First-principles data

Q: What does r2SCAN+rVV10 give for the rearranged, fluorinated (10-10) surface of wurtzite ZnO with fluorine on it, after exchange of 3.0 oxygen atoms per square nanometer for 2 F each (1.34 nm² cell) (remark: a rebuilt layer, which a real surface needn't reach; from a provisional projection)?
A: The average ICOHP between added F and its bonded Zn neighbors (4 in all, at least one more than 0.6 Å above it) is -0.85 eV and the average ICOBI(F–Zn) (added F bound to 4 Zn, one or more of which sit over 0.6 Å above it) is 0.09.